DFT results

crystal & symmetry & functional & ratio of shear modulus times atomic spacing to surface energy by the RPA \\
\hline
ThZrBi & P4/nmm, No. 129 & derived from r2SCAN+rVV10, and from the RPA on the lowest face (on RPBE's orbitals, with r2SCAN+rVV10's relaxation) & 7.7 \\
Ni$_{2}$ZnSi & P4/mmm, No. 123 & derived from r2SCAN, and from the RPA on the lowest face (on RPBE's orbitals, with r2SCAN's relaxation) & 10.1 \\
TaMo & Pm-3m & derived from r2SCAN, and from the RPA on the lowest face (on RPBE's orbitals, with r2SCAN's relaxation) & 6.5 \\